Calculated properties

Formula; Case; Theory; Remark; Modification-induced vacuum level shift, measured against the potential deep inside the slab [eV]
initially bare α-Al2O3(0001), after adsorbing 7.3 HF per nm²; 1.37 nm² cell; r²SCAN+rVV10; a rebuilt layer, which a real surface needn't reach; 1.48
Cl-adsorbed Ge(100) (θ = 6.3 Cl/nm², clean starting surface: p(2×2), buckled dimers); surface area of 1.28 nm² per cell; HSE06//r²SCAN+rVV10; r2SCAN+rVV10 missed its lab check on level shifts; 1.52
HF/β-Ga2O3(010) (reconstructed, initially bare, HF coverage 15.3 nm⁻²); surface area of 1.37 nm² per cell; r²SCAN+rVV10; a rebuilt layer, which a real surface needn't reach; -0.42
MgO(100) (initially clean) + 0.7 HF(ads) per nm²; surface area of 1.41 nm² per cell; r²SCAN+rVV10; -; 0.52